Ni$_2$Se$_3$ (R$\bar{3}$c) was studied in HSE, where its density of states within about 0.4 eV of the Fermi level equals 0.433 states/eV per atom.
Within HSE12s, CuTa$_5$ (P$\bar{1}$) is found to have a density of states within about 0.4 eV of the Fermi level of 0.718 states/eV per atom.
Sc$_6$GeSe$_2$S$_3$ (C2/m) was studied in r²SCAN+SOC, where its density of states within about 0.4 eV of the Fermi level equals 0.447 states/eV per atom.
Within r²SCAN+rVV10, WMoTi4Se2Te10 (Cm) is found to have a density of states within about 0.4 eV of the Fermi level of 0.695 states/eV per atom and an energy of mixing from Ti2MoSeTe5 and Ti2WSeTe5 in the Cm structure of -0.198 meV/atom.